Q: What does r2SCAN give for CaMg<sub>6</sub>Al [Amm2]?
A: The reflectance at 450 nm is 81 %, the reflectance at 550 nm is 85 %, the reflectance at 633 nm is 85 % and the reflectance at 650 nm is 85 %.

Q: What does r2SCAN give for Y2MgAu3 [P-3m1]?
A: The reflectance at 450 nm is 40 %, the reflectance at 550 nm is 48 %, the reflectance at 633 nm is 65 % and the reflectance at 650 nm is 67 %.

Q: What does r2SCAN give for Y<sub>2</sub>AuGa [P4/mmm]?
A: The reflectance at 450 nm is 49 %, the reflectance at 550 nm is 57 %, the reflectance at 633 nm is 61 % and the reflectance at 650 nm is 60 %.

Q: What does r2SCAN give for ScCuSi [P2<sub>1</sub>/m]?
A: The reflectance at 450 nm is 49 %, the reflectance at 550 nm is 53 %, the reflectance at 633 nm is 50 % and the reflectance at 650 nm is 50 %.

Q: What does r2SCAN give for Nb<sub>2</sub>WGa<sub>2</sub> [P4/mbm]?
A: The reflectance at 450 nm is 48 %, the reflectance at 550 nm is 51 %, the reflectance at 633 nm is 49 % and the reflectance at 650 nm is 49 %.

Q: What does r2SCAN give for CaRu<sub>2</sub>GeC [Cmcm]?
A: The reflectance at 450 nm is 43 %, the reflectance at 550 nm is 42 %, the reflectance at 633 nm is 46 % and the reflectance at 650 nm is 47 %.

Q: What does r2SCAN give for Y<sub>3</sub>Mg<sub>3</sub>N [Fd-3m]?
A: The reflectance at 450 nm is 47 %, the reflectance at 550 nm is 46 %, the reflectance at 633 nm is 56 % and the reflectance at 650 nm is 58 %.

Task: estimate the r2SCAN result for CrPtZn<sub>2</sub> [Fm-3m].
Answer: reflectance at 450 nm 50 %, reflectance at 550 nm 51 %, reflectance at 633 nm 55 % and reflectance at 650 nm 57 %